hexagonal Cd1 F1 K1 Se1 [No. 186]; r²SCAN+rVV10; K 3p PDOS per atom integrated over occupied states 6.0; occupied K 3p band center relative to the valence band maximum -12.32 eV; Cd 4d PDOS per atom integrated over occupied states 10; occupied Cd 4d band center relative to the valence band maximum -7.49 eV; Se 4p PDOS per atom integrated over occupied states 5.2; occupied Se 4p band center relative to the valence band maximum -1.42 eV
monoclinic Ba3 Bi2 Mg2 Sb2 [No. 12]; r²SCAN+rVV10; Sb 5s PDOS per atom integrated over occupied states 1.8; occupied Sb 5s band center relative to the Fermi level -8.87 eV; Sb 5p PDOS per atom integrated over occupied states 4.4; occupied Sb 5p band center relative to the Fermi level -2.01 eV
orthorhombic Ba1 Ni2 Zn3 [No. 63]; r²SCAN; Ba 5p PDOS per atom integrated over occupied states 6.0; occupied Ba 5p band center relative to the Fermi level -13.95 eV; Ni 3d PDOS per atom integrated over occupied states 9.1; occupied Ni 3d band center relative to the Fermi level -1.64 eV; Zn 3d PDOS per atom integrated over occupied states 10; occupied Zn 3d band center relative to the Fermi level -7.33 eV
monoclinic Al2 Rb2 Sb3 [No. 12]; r²SCAN+rVV10; Rb 4p PDOS per atom integrated over occupied states 6.0; occupied Rb 4p band center relative to the Fermi level -12.60 eV; Al 3p PDOS per atom integrated over occupied states 1.9; Sb 5s PDOS per atom integrated over occupied states 1.6; occupied Sb 5s band center relative to the Fermi level -9.57 eV; Sb 5p PDOS per atom integrated over occupied states 3.9
monoclinic Ga1 La1 Te2 [No. 11]; r²SCAN+rVV10; Te 5s PDOS per atom integrated over occupied states 1.7; occupied Te 5s band center relative to the valence band maximum -10.73 eV; Te 5p PDOS per atom integrated over occupied states 4.4; occupied Te 5p band center relative to the valence band maximum -2.21 eV
monoclinic C12H12CaN2O8 [No. 14]; r²SCAN+rVV10; C 2p PDOS per atom integrated over occupied states 2.7; occupied C 2p band center relative to the valence band maximum -5.13 eV; O 2p PDOS per atom integrated over occupied states 4.8; occupied O 2p band center relative to the valence band maximum -2.99 eV; N 2p PDOS per atom integrated over occupied states 2.6; occupied N 2p band center relative to the valence band maximum -7.00 eV
orthorhombic Co2 O6 Ra1 Sr1 [No. 38]; r²SCAN+U; Co 3d PDOS per atom integrated over occupied states 6.9; occupied Co 3d band center relative to the valence band maximum -3.79 eV; O 2p PDOS per atom integrated over occupied states 5.0; occupied O 2p band center relative to the valence band maximum -2.69 eV
orthorhombic Mn5 Rh1 Ti6 [No. 71]; r²SCAN; Ti 3d PDOS per atom integrated over occupied states 2.9; occupied Ti 3d band center relative to the Fermi level -1.87 eV; Mn 3d PDOS per atom integrated over occupied states 5.9; occupied Mn 3d band center relative to the Fermi level -1.80 eV; Rh 4d PDOS per atom integrated over occupied states 8.3; occupied Rh 4d band center relative to the Fermi level -3.51 eV
orthorhombic Ni2 Pd1 Sb1 [No. 59]; r²SCAN; Ni 3d PDOS per atom integrated over occupied states 9.0; occupied Ni 3d band center relative to the Fermi level -1.70 eV; Pd 4d PDOS per atom integrated over occupied states 9.4; occupied Pd 4d band center relative to the Fermi level -3.41 eV; Sb 5s PDOS per atom integrated over occupied states 1.6; occupied Sb 5s band center relative to the Fermi level -10.85 eV
FeCo2Pt6 [Fmmm]; r²SCAN; Fe 3d PDOS per atom integrated over occupied states 6.4; occupied Fe 3d band center relative to the Fermi level -3.80 eV; Co 3d PDOS per atom integrated over occupied states 7.6; occupied Co 3d band center relative to the Fermi level -2.60 eV; Pt 5d PDOS per atom integrated over occupied states 9.0; occupied Pt 5d band center relative to the Fermi level -3.44 eV
tetragonal Ga1 In6 Mg1 [No. 123]; r²SCAN; Ga 4p PDOS per atom integrated over occupied states 1.6; occupied Ga 4p band center relative to the Fermi level -3.64 eV
monoclinic O5 P1 Ta1 [No. 9]; r²SCAN; Ta 5d PDOS per atom integrated over occupied states 2.3; occupied Ta 5d band center relative to the valence band maximum -3.78 eV; P 3p PDOS per atom integrated over occupied states 1.0; occupied P 3p band center relative to the valence band maximum -5.35 eV; O 2p PDOS per atom integrated over occupied states 4.9; occupied O 2p band center relative to the valence band maximum -2.66 eV
hexagonal Pd1 Sn1 Y1 [No. 189]; r²SCAN; Y 4d PDOS per atom integrated over occupied states 2.0; occupied Y 4d band center relative to the Fermi level -2.40 eV; Pd 4d PDOS per atom integrated over occupied states 9.3; occupied Pd 4d band center relative to the Fermi level -3.55 eV; Sn 5s PDOS per atom integrated over occupied states 1.3; occupied Sn 5s band center relative to the Fermi level -7.80 eV
orthorhombic In3 Pd2 Ti3 [No. 71]; r²SCAN; In 5p PDOS per atom integrated over occupied states 2.5; occupied In 5p band center relative to the Fermi level -3.12 eV
orthorhombic Ag4 Ga4 La3 [No. 71]; r²SCAN; La 5d PDOS per atom integrated over occupied states 2.1; occupied La 5d band center relative to the Fermi level -2.07 eV; La 4f PDOS per atom integrated over occupied states 0.1; occupied La 4f band center relative to the Fermi level -1.46 eV; Ag 4d PDOS per atom integrated over occupied states 9.7; occupied Ag 4d band center relative to the Fermi level -5.17 eV
trigonal In3 Pd1 Rh2 [No. 164]; r²SCAN; In 5p PDOS per atom integrated over occupied states 2.0; occupied In 5p band center relative to the Fermi level -4.14 eV
rhombohedral Ac1 In2 Mg4 [No. 166]; r²SCAN; In 5p PDOS per atom integrated over occupied states 3.3; occupied In 5p band center relative to the Fermi level -2.07 eV
orthorhombic Cu1 In5 Pt1 Sr1 [No. 44]; r²SCAN; Pt 5d PDOS per atom integrated over occupied states 9.1; occupied Pt 5d band center relative to the Fermi level -3.52 eV; Cu 3d PDOS per atom integrated over occupied states 9.7; occupied Cu 3d band center relative to the Fermi level -3.44 eV; In 5s PDOS per atom integrated over occupied states 1.2; occupied In 5s band center relative to the Fermi level -5.77 eV
Na3NiRh3S8 [R-3m]; r²SCAN; Ni 3d PDOS per atom integrated over occupied states 8.5; occupied Ni 3d band center relative to the valence band maximum -2.66 eV; Rh 4d PDOS per atom integrated over occupied states 7.8; occupied Rh 4d band center relative to the valence band maximum -2.42 eV; S 3p PDOS per atom integrated over occupied states 4.6; occupied S 3p band center relative to the valence band maximum -3.22 eV
orthorhombic Ga1 Hf4 Zn3 [No. 47]; r²SCAN; Hf 5d PDOS per atom integrated over occupied states 3.4; occupied Hf 5d band center relative to the Fermi level -2.02 eV; Zn 3d PDOS per atom integrated over occupied states 9.9; occupied Zn 3d band center relative to the Fermi level -7.43 eV; Ga 4s PDOS per atom integrated over occupied states 1.1; occupied Ga 4s band center relative to the Fermi level -7.13 eV
cubic Ca1 Cu1 Pt1 Y1 [No. 216]; r²SCAN; Y 4d PDOS per atom integrated over occupied states 2.3; occupied Y 4d band center relative to the Fermi level -2.36 eV; Pt 5d PDOS per atom integrated over occupied states 9.2; occupied Pt 5d band center relative to the Fermi level -3.31 eV; Cu 3d PDOS per atom integrated over occupied states 9.8; occupied Cu 3d band center relative to the Fermi level -2.99 eV
C11H10Br2O2 [P-1]; r²SCAN+rVV10; Br 4p PDOS per atom integrated over occupied states 5.1; occupied Br 4p band center relative to the valence band maximum -1.84 eV
rhombohedral Li4 O8 Pb3 [No. 166]; r²SCAN; Pb 6s PDOS per atom integrated over occupied states 0.9; occupied Pb 6s band center relative to the valence band maximum -6.65 eV; Pb 6p PDOS per atom integrated over occupied states 0.9; occupied Pb 6p band center relative to the valence band maximum -3.06 eV; O 2p PDOS per atom integrated over occupied states 5.0; occupied O 2p band center relative to the valence band maximum -1.70 eV
monoclinic Cu3 F8 Ru1 [No. 4]; r²SCAN+U; Cu 3d PDOS per atom integrated over occupied states 9.4; occupied Cu 3d band center relative to the Fermi level -3.55 eV; Ru 4d PDOS per atom integrated over occupied states 6.0; occupied Ru 4d band center relative to the Fermi level -2.99 eV; F 2p PDOS per atom integrated over occupied states 5.6; occupied F 2p band center relative to the Fermi level -6.08 eV
monoclinic Mn1 Rh2 Se2 Te2 [No. 12]; r²SCAN; Te 5p PDOS per atom integrated over occupied states 4.1; occupied Te 5p band center relative to the Fermi level -3.87 eV; Se 4p PDOS per atom integrated over occupied states 4.6; occupied Se 4p band center relative to the Fermi level -3.84 eV
orthorhombic As2 C1 Ti4 [No. 55]; r²SCAN; Ti 3d PDOS per atom integrated over occupied states 2.9; occupied Ti 3d band center relative to the Fermi level -2.27 eV; C 2p PDOS per atom integrated over occupied states 3.4; occupied C 2p band center relative to the Fermi level -3.67 eV; As 4s PDOS per atom integrated over occupied states 1.6; occupied As 4s band center relative to the Fermi level -11.74 eV
triclinic Ca3 Fe1 Mg1 Na1 O14 Si4 [No. 1]; r²SCAN+U; Fe 3d PDOS per atom integrated over occupied states 5.7; occupied Fe 3d band center relative to the valence band maximum -5.17 eV; Si 3p PDOS per atom integrated over occupied states 0.9; occupied Si 3p band center relative to the valence band maximum -3.79 eV; O 2p PDOS per atom integrated over occupied states 5.2; occupied O 2p band center relative to the valence band maximum -2.24 eV
monoclinic Au1 O4 P1 [No. 15]; r²SCAN; Au 5d PDOS per atom integrated over occupied states 8.8; occupied Au 5d band center relative to the valence band maximum -3.28 eV; P 3p PDOS per atom integrated over occupied states 1.0; occupied P 3p band center relative to the valence band maximum -5.50 eV; O 2p PDOS per atom integrated over occupied states 5.0; occupied O 2p band center relative to the valence band maximum -3.40 eV
triclinic Ag1 Cu2 F8 Si1 [No. 2]; r²SCAN+U; Ag 4d PDOS per atom integrated over occupied states 9.9; occupied Ag 4d band center relative to the valence band maximum -2.37 eV; Cu 3d PDOS per atom integrated over occupied states 9.5; occupied Cu 3d band center relative to the valence band maximum -2.92 eV; Si 3p PDOS per atom integrated over occupied states 0.6; occupied Si 3p band center relative to the valence band maximum -8.50 eV
Ca2LaRuO6 [P-1]; r²SCAN; La 5d PDOS per atom integrated over occupied states 1.2; occupied La 5d band center relative to the valence band maximum -3.06 eV; La 4f PDOS per atom integrated over occupied states 0.2; occupied La 4f band center relative to the valence band maximum -2.14 eV; Ru 4d PDOS per atom integrated over occupied states 5.5; occupied Ru 4d band center relative to the valence band maximum -4.17 eV
trigonal Cl6 Li1 Np1 Tl1 [No. 163]; r²SCAN+U; Cl 3p PDOS per atom integrated over occupied states 5.4; occupied Cl 3p band center relative to the valence band maximum -1.74 eV
monoclinic Cl8 In2 K1 Pa1 [No. 10]; r²SCAN+rVV10; Pa 5f PDOS per atom integrated over occupied states 1.6; occupied Pa 5f band center relative to the valence band maximum -3.03 eV; Cl 3p PDOS per atom integrated over occupied states 5.3; occupied Cl 3p band center relative to the valence band maximum -3.12 eV